DFT-r2SCAN gives H on N's site in BN in F-43m (charge +1, 1 unpaired electron) a H displacement from the ideal lattice site of 0.49 angstrom.
DFT-r2SCAN gives a single H<sub>2</sub> molecule in an interstitial position in amorphous 5:1 In-Zn oxide (mean over sites beside voids, Fermi level at the conduction band minimum, against H2 gas) (remark: a learned potential made the glass; not checked against measurements) an E<sub>f</sub>(intact H<sub>2</sub>, q = 0) of 0.13 eV.
DFT-r2SCAN predicts that Pca2₁ ZrO<sub>2</sub> with 3.12% Ba on cation sites, compensated by vacancies on 1.56% of O sites ((001) film at -2% biaxial strain, one quasi-random Zr31BaO63 cell) (remark: not checked against measurements) has a lattice parameter a of 5.202 angstrom, a b-axis length of 4.973 angstrom and a c lattice parameter of 5.192 angstrom.
RPBE on rescaled r2SCAN geometries predicts that a free-standing 0.48 nm thick (0001) film of hexagonal MoP in P-6m2, no. 187 (3 atomic layers, both faces P-terminated) (remark: not checked against measurements) has an energy ΔE above the bulk crystal at T = 0 K with a black phosphorus reservoir for atoms in excess of stoichiometry of 0.549 eV atom⁻¹ and a nominal-area surface energy γ (0 K, excess atoms at the chemical potential of bulk black P) of 1.44 J/m^2.
DFT-r2SCAN predicts that the Σ35 (513)[11-2] symmetric tilt grain boundary in diamond-cubic Ge has a radius of the largest interstitial hole, to the nearest nucleus of 2.84 angstrom.
DFT-PBEsol predicts that interstitial vanadium diffusion in quartz (SiO<sub>2</sub>) in P3<sub>2</sub>21, no. 154 (path: the lowest for long-range travel along one line, charge +2) (remark: the supercell may bias an open shell's anisotropy; not checked against measurements) has a lowest eigenvalue of the saddle-point elastic dipole tensor relative to the orientation-averaged ground state (positive for lattice expansion) of -2.5 eV, a middle principal value of the elastic dipole difference between the transition state and the orientational average of the ground state, positive for expansion of 1.4 eV and a maximum eigenvalue of the elastic dipole difference P<sub>saddle</sub> − ⟨P<sub>gs</sub>⟩, with ⟨ ⟩ the average over orientations (positive = expansive) of 2.7 eV.
CCSD(T)//ωB97X-D3(BJ) gives the dissociative (e,2e) reaction of gas-phase SiFBrI2 leading to neutral SiFI2 and the Br⁺ ion (remark: not checked against measurements) a thermochemical reaction threshold ΔE(0 K) of 15.45 eV.
RPBE//rev-vdW-DF2 predicts that the reaction CH3CH* → CH2CH* + H* on Co/Si-terminated CoSi2(110) (remark: not checked against measurements) has a surface reaction energy ΔE, each adsorbate in its own cell of 0.36 eV.
DFT-HSE06 gives interstitial Al in C in Fd-3m (charge -1) (remark: from a small supercell, whose images affect the defect strongly) a separation between aluminum and its 4th closest neighboring carbon atom of 1.88 angstrom, an Al–C stretching force constant for the 4th nearest C atom of 14.1 eV/Å², a separation between aluminum and its 5th closest neighboring carbon atom of 1.88 angstrom and an Al–C stretching force constant for the 5th nearest C atom of 15.0 eV/Å².
PBEsol ΔSCF on HSE06 geometries gives an O atom (bonded to 1 H at 0.96 Å and 1 Si at 1.60 Å with an angle of 119°; 4.8 Å from the defect's centre; 3.5 Å into the amorphous SiO2 from the interface at the Si face (0001) of 4H-SiC) at an O vacancy (charge 0; 3.8 Å into the amorphous SiO2 from the interface at the C face (000-1) of 4H-SiC) in a stack of 4H-SiC with SiO<sub>2</sub> films on its polar faces (remark: atoms' shifts narrowly missed their lab check; one small model of the interface) an O 1s chemical shift relative to the same atom in the absence of the defect of 0.13 eV, an initial-state O 1s binding energy shift relative to the same atom in the defect-free structure of 0.11 eV and an O 1s chemical shift due to final-state effects, relative to the same atom in the defect-free system of 0.02 eV.
HSE06 on r2SCAN+rVV10 geometries gives hexagonal 2H-WS<sub>2</sub> (P63/mmc) with W sites 4.17% occupied by Nb (7.7×10²⁰ dopants/cm³) (bulk layered crystal, periodic array of neutral dopants, at the undoped r2SCAN+rVV10 lattice, no spin-orbit coupling) (remark: not checked against measurements) a Fermi velocity relative to that of the undoped band, corrected for supercell zone folding of 1.02, an unfolded-band spectral weight at k<sub>F</sub> of 91 %, a Nb character of the band at the Fermi surface of 6.2 % and a projection of the pristine host band onto the atom the dopant replaces, at the Fermi surface of 2.9 %.
r2SCAN+rVV10 predicts that the etch step F2(g) → F (on 1 Al) + F (on 1 N) (F2 breaking its F-F bond) on clean (10-10) facet of AlN (0.93 nm² cell) has a slab HOMO energy vs. vacuum before the reaction step of -5.85 eV, a lowest unoccupied level of the slab relative to the vacuum level before reaction of -2.73 eV and a Δμ<sub>z</sub> per cell (surface with adsorbed products − initial surface, z pointing out of the surface) of -0.40 e Å.
r2SCAN+rVV10 predicts that the reaction Si-O + HF → Si-F + H-O of one molecule with one Si-O bond in amorphous Hf2Si2O5N2 (at one 1.64 Å bond picked for a low transition state and for a low product, with the attacked Si bonded to 3 O and 1 N, and the leaving O to 1 Si and 2 Hf at angles of 90° and 138° to the bond) (remark: not checked against measurements; a learned potential made the glass; the search is unsure in glasses with a metal) has an E(pre-reaction complex) − E(empty glass) − E(free molecule) of -0.62 eV.
DD-PBE0 predicts that the Cl_O defect in melt-quenched amorphous InGaZnO<sub>4</sub> (quench rate: 270 K/ps) (at an O site originally bonded to Zn at 1.87 Å, Zn at 1.98 Å, In at 2.08 Å, In at 2.22 Å, Fermi level at the conduction band minimum, against ½Cl2 and ½O2) (remark: a learned potential made the glass; not checked against measurements; one site in one model; includes a lasting rearrangement of the glass) has a charged-state formation energy (q = +1) of 2.06 eV and a charged-state formation energy (q = -1) of 1.89 eV.
r2SCAN-D4//ωB97X-D3(BJ) predicts that the gas-phase ion-pair formation e⁻ + Hf(GeH3)Cl3 → HfCl3⁺ + GeH3⁻ + e⁻ (remark: not checked against measurements) has a thermochemical reaction threshold ΔE(0 K) of 8.75 eV.
DFT (LDA) predicts that wurtzite Al<sub>0.75</sub>Sc<sub>0.25</sub>N with germanium substituted on 6.25% of cation sites and a compensating cation-vacancy concentration of 2.08% of cation sites (stress-free, one quasi-random Al32Sc12Ge3N48 cell) (remark: the same calculation in r2SCAN+rVV10 missed its lab check) has a k<sub>t</sub>^2 of 18.1 %.